{"formula": "tetragonal copper(I) vanadate (Cu3VO4)", "sg": "I-42m, tetragonal", "case": "+3% uniaxial strain along [100]", "xc": "GGA-PBE", "unit-cell parameter c [Å]": 8.967, "crystal density [g/cm^3]": 5.324, "nearest-neighbor distance averaged over all atoms [Å]": 1.876, "shortest bond length from V to its first coordination sphere [Å]": 1.778, "largest V–ligand distance in the first coordination shell [Å]": 1.778, "mean transverse strain ε_trans [%]": -1.512}